Calculated properties

Calculations on SrPb2BaO4 [P4/mmm] with SevenNet-l3i5 (machine-learned potential) (remark: doubtful: the cell and its end members may not have kept one structure) yield an energy of mixing ΔE_mix (reference states: Ba3SrO4 and Pb3SrO4, both in space group Pm-3m) of 10.93 meV per atom. Calculations on SrPbBa2O4 [P4/mmm] with r2SCAN+rVV10 (remark: doubtful: the cell and its end members may not have kept one structure) yield an energy of mixing ΔE_mix (reference states: Ba3SrO4 and Pb3SrO4, both in space group Pm-3m) of -8.106 meV per atom.